Computed values

| Compound | Space group | System | Functional | Result |
|---|---|---|---|---|
| Ba-Sr compound Ba5Sr4 | I4/mmm | (100) face, Sr-terminated, with 2 Ba and BaSr2 beneath | r2SCAN meta-GGA | perpendicular relaxation of the outermost strontium atoms away from the slab's central plane -0.20 Å |
| Nb-Rh-Pt compound Nb2RhPt | I4/mmm | (112) face, Nb2RhPt-terminated, with Nb2RhPt beneath | r2SCAN meta-GGA | perpendicular relaxation of the outermost niobium atoms away from the slab's central plane -0.07 Å; perpendicular relaxation of the outermost rhodium atoms away from the slab's central plane -0.09 Å; perpendicular relaxation of the outermost platinum atoms away from the slab's central plane -0.04 Å |
| rubidium niobium bromide Rb3Nb2Br9 | P6_3/mmc | (0001) face, Rb-terminated, with 3 Br beneath | r2SCAN+rVV10 | perpendicular relaxation of the outermost rubidium atoms away from the slab's central plane -0.23 Å |
| Cl1 O8 Si2 Y3 | Pnma | (110) face, terminated by 2 O (out of O3Cl), with OCl (out of O3Cl) and O beneath | r2SCAN meta-GGA | perpendicular relaxation of the outermost oxygen atoms away from the slab's central plane -0.06 Å |